Formula; Space group; System; Functional; H − H(Pmmn) [meV atom⁻¹]
hexagonal Cu3Sn; P63/mmc, No. 194; at 3 GPa; PET-OMat-S (machine-learned potential); -1.210